When HP2O2F3 (P-1) is calculated with r2SCAN+D4, the formation enthalpy is -2.00 eV atom⁻¹.